[rev-vdW-DF2] bare Ta(110) surface, ordered monolayer of the phosphonic acid C6H6F9O3P (R-PO(OH)2 → RPO3H* + ½ H2, R = 1H,1H,2H,2H-perfluorohexyl), Γ = 2.61 molecules nm⁻², 1/cell (remark: this kind of calculation missed its lab check): monolayer thickness (from the uncoated surface's top atom to the molecules', not counting H) = 8.5 Å
[r2SCAN] a-In–Ga–Zn–O with cation ratio In:Ga:Zn = 2:3:1, O atom (neighbours In at 2.04 Å (which has 5 O), In at 2.10 Å (6 O), In at 2.34 Å (4 O); 1.99 Å from the defect) at an O vacancy holding one H (charge -1; as H on metal; the missing O was bonded to 3 In and 1 Ga; nearest metals Ga at 2.0 Å, In at 2.3 Å, In at 2.3 Å, In at 2.4 Å and Ga at 2.8 Å) (remark: such values missed their lab check; a learned potential made the glass; it may ionize in a larger cell; metals trap two of the electrons, and in HSE06 such forms are almost never as stable as charge +1; includes a lasting rearrangement of the glass): quadrupole coupling C_Q of ¹⁷O = -4.41 MHz, field-gradient asymmetry η = 0.40
[LC-ωPBE-D3(BJ)/SMD//B3LYP-D4] Al-O bond-breaking step in wet etching of Al2O3 (modeled by the AlCl2(H2O)-OAl(OH)2(H2O) cluster) by liquid water, +3 explicit H2O, pure H2O, hydrolysis (remark: this method missed its lab check; the metal has fewer neighbors than in many solids, so may react far more easily than its film; the metal may hold too few waters; ωB97M-V's barriers on metals are below measured ones; forms with a further bridge, which can be much lower, were left out): Gibbs energy barrier at 25 °C (largest rise from the reactants or any minimum reached first) = 50.1 kJ/mol, log10 of the Eyring rate per bond in s⁻¹ (25 °C, in pure water) = 4.0
[HSE06+D3(BJ)] (V_O + H) near the interface of monolayer MoS2 with an overlying amorphous SiO2 film, 1.8 Å from interface 1 on the amorphous SiO2 side (remark: one site in one model): net spin moment (charge state 0) = 1 μB, length of the H atom's shortest bond, to Si (charge state 0) = 1.467 Å, intrinsic atomic orbital (IAO) charge of the H atom (charge state 0) = -0.18 e, largest Hirshfeld spin of one atom, on Si (charge state 0) = 0.59 μB
[DD-PBE0 on HSE06 geometries] monoclinic HfO2 [P21/c], La on Hf's site next to Sn on Hf's site, charge 0, spin 1/2, about C1 symmetry, nucleus: O with 3 Hf at 2.05 to 2.12 Å, 2.7 Å from the atom with the most spin: isotropic ¹⁷O hyperfine coupling a = -5.21 MHz, axial ¹⁷O hyperfine coupling b (A∥ = a + 2b) = -4.60 MHz, quadrupole coupling eQVzz/h of ¹⁷O = 0.68 MHz, net spin on the atom (in its Voronoi cell) = 0.025 electrons
[PBEsol ΔSCF on r2SCAN+rVV10 geometries] bare In0.5Ga0.5As (110) substrate, O atom (bonded to H and O, and to Ga of the surface) of intact adsorbed H2O2, adsorbate coverage of 0.69 per nm² (remark: not checked against measurements; the alloy is an ordered stand-in; at best metastable, as a reacted form is lower; less sure, as electrons probably drifted into a level that the hole pulls down): core-level O 1s binding-energy shift (relative to O bonded to H and O in gaseous H2O2) = -2.48 eV
[r2SCAN] amorphous gallium zinc oxide with an atomic Ga:Zn ratio of 1:1, Ga atom (bonded to 5 O; to 4 O without the defect; 3.59 Å from the defect) at an O vacancy holding one H (charge -1; as H on metal; the missing O was bonded to 1 Ga and 2 Zn; nearest metals Ga at 1.7 Å, Zn at 2.0 Å, Zn at 2.3 Å, Zn at 2.8 Å and Ga at 3.6 Å) (remark: not checked against measurements; a learned potential made the glass; it may ionize in a larger cell; metals trap two of the electrons; without the cell's charged background, about 0.2 eV higher per unit of positive charge; with the core hole its sign may differ): initial-state Ga 1s binding-energy shift (relative to its element's mean in the defect-free film) = 0.24 eV, initial-state Ga 1s binding-energy shift (relative to the same atom without the defect) = -0.01 eV
[r2SCAN on HSE06 geometries] alpha-Al2O3, N on the O site adjacent to Zr on the Al site, charge +1, spin 1/2, about C1 symmetry, nucleus: Al with 5 O at 1.81 to 2.03 Å and 1 N at 1.93 Å, 1.93 Å from the atom with the most spin (remark: the sign means little, as η is near 1): quadrupole coupling eQVzz/h of ²⁷Al = 4.18 MHz
[harmonic transition-state theory on r2SCAN+rVV10//rev-vdW-DF2] reaction Rh(hfac)(CO)2* → Rh(hfac)(CO)* + CO* on Rh(211) precovered with 5.6 CO per nm², 1.78 nm² cell, hfac: hexafluoroacetylacetonate (remark: the same calculation in rev-vdW-DF2 missed its lab check on clean surfaces' barriers; the slab's lower magnetic state isn't used; may be too fast, as any rise to the separated fragments isn't counted): log10 of the forward rate constant in s⁻¹ (200 °C) = 12.7, log10 of the forward rate constant in s⁻¹ (300 °C) = 12.7, log10 of the forward rate constant in s⁻¹ (400 °C) = 12.8, log10 of the reaction probability per collision from the gas (300 °C, if the layer doesn't block it) = 0.0
[transition-state theory with Eckart tunneling on ωB97M-V//ωB97X-D3(BJ)] gas-phase ligand exchange Ta((CH3)3CN)(N(CH3)2)3 + SiH(CH3)3 → TaH((CH3)3CN)(N(CH3)2)2 + Si(CH3)3(N(CH3)2) (remark: not checked against measurements): log10 of the reaction probability per collision (100 °C, high-pressure limit) = -14.1, log10 of the reaction probability per collision (200 °C, high-pressure limit) = -12.7, log10 of the reaction probability per collision (300 °C, high-pressure limit) = -11.8, log10 of the reaction probability per collision (400 °C, high-pressure limit) = -11.1
[HSE06//r2SCAN+rVV10] initially bare α-MoO3(010), after adsorbing 1.5 HBr per nm², 1.29 nm² cell (remark: the slab may be too thin): highest occupied level of the slab's upper half (relative to vacuum) = -8.29 eV, lowest unoccupied level of the slab's upper half (relative to vacuum) = -6.34 eV
[G0W0@ωB97X-D3(BJ)//ωB97X-D3(BJ)] gaseous BFI, name: fluoroiodoboron (remark: not checked against measurements): binding energy of occupied level 1 (counted from the highest, with levels of like energy grouped) = 9.0 eV, binding energy of occupied level 2 (counted from the highest, with levels of like energy grouped) = 10.6 eV, binding energy of occupied level 3 (counted from the highest, with levels of like energy grouped) = 10.8 eV, binding energy of occupied level 4 (counted from the highest, with levels of like energy grouped) = 10.8 eV, binding energy of occupied level 5 (counted from the highest, with levels of like energy grouped) = 13.5 eV, binding energy of occupied level 6 (counted from the highest, with levels of like energy grouped) = 14.3 eV
[LC-ωPBE-D3(BJ)/SMD//B3LYP-D4 with no outer waters] aqueous conversion of [Ce(C2O4)2(H2O)5] (capped square antiprismatic, singlet, ligand bound by 4 carboxyl O) to [Ce(C2O4)2(H2O)3] (capped trigonal prismatic, singlet, ligand bound by 4 carboxyl O), balanced by liquid water; ligand, in any protonation state: oxalate (remark: not checked against measurements): standard Gibbs energy change at 25 °C = -13.0 kJ/mol
[r2SCAN] Al7BN8 [Cm, #8], Gd on the B site, alloy with ordered site occupancies (remark: this charge state isn't settled; may be far off, from a poor partition): Bader charge of the Gd atom (defect charge -2) = 1.88 e
[harmonic transition-state theory on optB88-vdW//rev-vdW-DF2] the reaction Si2H6* → SiH3SiH2* + H* on Ru(0001) precovered with 5.9 Cl per nm², 1.02 nm² cell (remark: the same calculation in rev-vdW-DF2 missed its lab check on clean surfaces' barriers; an adsorbate has partly split; it may split as it lands): log10 of the forward rate constant in s⁻¹ (200 °C) = 13.0, log10 of the forward rate constant in s⁻¹ (300 °C) = 13.1, log10 of the forward rate constant in s⁻¹ (400 °C) = 13.1
[LAK on r2SCAN geometries] amorphous Ga-Zn oxide (Ga:Zn = 2:1), Ga atom (neighbours O at 1.83, 1.85, 1.88 and 1.91 Å; nearest metal Ga at 2.90 Å; 1.93 Å from the defect) at an O vacancy (charge +2; the missing O was bonded to 2 Ga and 1 Zn; nearest metals Zn at 1.9 Å, Ga at 1.9 Å, Ga at 3.0 Å, Zn at 3.3 Å and Ga at 3.5 Å) (remark: such values missed their lab check; a learned potential made the glass): quadrupole coupling C_Q of ⁷¹Ga = 18.5 MHz, field-gradient asymmetry η = 0.20